DFT results

Within HSE06, an O–Hf defect pair (O_N–Hf_Al) in wurtzite AlN (in its lowest form at each charge) (remark: not checked against measurements) is found to have a Fermi level above EV at which the stable charge state changes between +1 and 0, for a hydrostatic volume change of -1.5% of 4.263 eV, a Fermi level above EV at which the stable charge state changes between +1 and 0, for a hydrostatic volume change of +1.5% of 4.122 eV, a defect level E(+1/0) − Ev, (001) biaxial strain of -2% of 4.401 eV, a defect level E(+1/0) − Ev, (001) biaxial strain of +2% of 4.003 eV, a Fermi level above EV at which the stable charge state changes between +1 and 0, for the lowest-energy defect orientation at -1% strain under uniaxial stress along [100] of 4.249 eV and a Fermi level above EV at which the stable charge state changes between +1 and 0, for the lowest-energy defect orientation at +1% strain under uniaxial stress along [100] of 4.167 eV.

The Ir interstitial in monoclinic HfO2 (in its lowest form at each charge) was studied in HSE06 (remark: not checked against measurements), where its Fermi level above EV at which the stable charge state changes between +1 and -1, for a hydrostatic volume change of -1.5% equals 4.279 eV, its Fermi level above EV at which the stable charge state changes between +1 and -1, for a hydrostatic volume change of +1.5% equals 4.298 eV, its defect level E(+1/-1) − Ev, (001) biaxial strain of -2% equals 4.292 eV, its defect level E(+1/-1) − Ev, (001) biaxial strain of +2% equals 4.300 eV, its thermodynamic transition level ε(+1/-1) relative to the valence band maximum, uniaxial stress along [100] giving -1% strain equals 4.240 eV and its thermodynamic transition level ε(+1/-1) relative to the valence band maximum, uniaxial stress along [100] giving +1% strain equals 4.327 eV.

Within HSE06, an O–Ge defect pair (O_N–Ge_Ga) in hexagonal GaN (in its lowest form at each charge) (remark: the pair may not be bound; its two charges lie on unlike sites or axes; not checked against measurements) is found to have a Fermi level above EV at which the stable charge state changes between +2 and 0, for a hydrostatic volume change of -1.5% of 2.659 eV, a Fermi level above EV at which the stable charge state changes between +2 and 0, for a hydrostatic volume change of +1.5% of 2.598 eV, a defect level E(+2/0) − Ev, (001) biaxial strain of -2% of 2.641 eV, a defect level E(+2/0) − Ev, (001) biaxial strain of +2% of 2.444 eV, a Fermi level above EV at which the stable charge state changes between +2 and 0, for the lowest-energy defect orientation at -1% strain under uniaxial stress along [100] of 2.567 eV and a Fermi level above EV at which the stable charge state changes between +2 and 0, for the lowest-energy defect orientation at +1% strain under uniaxial stress along [100] of 2.570 eV.

The Ti interstitial in diamond cubic Si (Fd-3m, No. 227) (in its lowest form at each charge) was studied in HSE06, where its Fermi level above EV at which the stable charge state changes between +1 and 0, for a hydrostatic volume change of -1.5% equals 1.023 eV, its Fermi level above EV at which the stable charge state changes between +1 and 0, for a hydrostatic volume change of +1.5% equals 1.083 eV, its ε(+1/0) − E_VBM at -2% (001) biaxial strain, lowest-energy orientation equals 0.846 eV, its Fermi level above EV at which the stable charge state changes between +1 and 0, for the lowest-energy defect orientation at -1% strain under uniaxial stress along [110] equals 0.956 eV and its Fermi level above EV at which the stable charge state changes between +1 and 0, for the lowest-energy defect orientation at +1% strain under uniaxial stress along [110] equals 1.008 eV.

An O–As defect pair (O_i–As_Si) in 4H-SiC (in its lowest form at each charge) was studied in HSE06 (remark: not checked against measurements), where its Fermi level above EV at which the stable charge state changes between +1 and -1, for a hydrostatic volume change of -1.5% equals 2.162 eV, its Fermi level above EV at which the stable charge state changes between +1 and -1, for a hydrostatic volume change of +1.5% equals 2.169 eV, its defect level E(+1/-1) − Ev, (001) biaxial strain of -2% equals 2.266 eV, its defect level E(+1/-1) − Ev, (001) biaxial strain of +2% equals 1.890 eV, its Fermi level above EV at which the stable charge state changes between +1 and -1, for the lowest-energy defect orientation at -1% strain under uniaxial stress along [100] equals 2.146 eV and its Fermi level above EV at which the stable charge state changes between +1 and -1, for the lowest-energy defect orientation at +1% strain under uniaxial stress along [100] equals 2.100 eV.

A Cr dopant on a Hf site in ordered Hf0.5Zr0.5O2 (Pc, No. 7) (an ordered alloy, in its lowest form at each charge) was studied in HSE06 (remark: the supercell may bias an open shell's anisotropy; not checked against measurements), where its Fermi level above EV at which the stable charge state changes between 0 and -1, for a hydrostatic volume change of -1.5% equals 1.703 eV, its Fermi level above EV at which the stable charge state changes between 0 and -1, for a hydrostatic volume change of +1.5% equals 1.633 eV, its defect level E(0/-1) − Ev, (001) biaxial strain of -2% equals 1.685 eV, its defect level E(0/-1) − Ev, (001) biaxial strain of +2% equals 1.685 eV, its thermodynamic transition level ε(0/-1) relative to the valence band maximum, uniaxial stress along [100] giving -1% strain equals 1.622 eV and its thermodynamic transition level ε(0/-1) relative to the valence band maximum, uniaxial stress along [100] giving +1% strain equals 1.705 eV.

Within HSE06, a Si–O defect pair (Si_N–O_N) in β-Si3N4 (in its lowest form at each charge) (remark: the supercell may bias an open shell's anisotropy; not checked against measurements) is found to have a Fermi level above EV at which the stable charge state changes between -1 and -2, for a hydrostatic volume change of -1.5% of 4.305 eV, a Fermi level above EV at which the stable charge state changes between -1 and -2, for a hydrostatic volume change of +1.5% of 4.319 eV, a Fermi level above EV at which the stable charge state changes between -1 and -2, for the lowest-energy defect orientation at -1% strain under uniaxial stress along [100] of 4.404 eV and a Fermi level above EV at which the stable charge state changes between -1 and -2, for the lowest-energy defect orientation at +1% strain under uniaxial stress along [100] of 4.252 eV.

Within HSE06, an O–H defect pair (O_i–H_i) in InGaZnO4 (P2/m, No. 10) (with its cations ordered, in its lowest form at each charge) (remark: the pair may not be bound; the supercell may bias an open shell's anisotropy; not checked against measurements) is found to have a Fermi level above EV at which the stable charge state changes between +2 and +1, for a hydrostatic volume change of -1.5% of 0.416 eV, a Fermi level above EV at which the stable charge state changes between +2 and +1, for a hydrostatic volume change of +1.5% of 0.654 eV, a defect level E(+2/+1) − Ev, (001) biaxial strain of -2% of 0.914 eV, a thermodynamic transition level ε(+2/+1) relative to the valence band maximum, uniaxial stress along [100] giving -1% strain of 0.610 eV and a thermodynamic transition level ε(+2/+1) relative to the valence band maximum, uniaxial stress along [100] giving +1% strain of 0.464 eV.

Within HSE06, F on O's site next to interstitial H in theta-Al2O3 (C2/m) (in its lowest form at each charge) (remark: not checked against measurements) is found to have a Fermi level above EV at which the stable charge state changes between 0 and -2, for a hydrostatic volume change of -1.5% of 6.591 eV, a defect level E(0/-2) − Ev, (001) biaxial strain of -2% of 6.668 eV, a thermodynamic transition level ε(0/-2) relative to the valence band maximum, uniaxial stress along [100] giving -1% strain of 6.556 eV and a thermodynamic transition level ε(0/-2) relative to the valence band maximum, uniaxial stress along [100] giving +1% strain of 6.535 eV.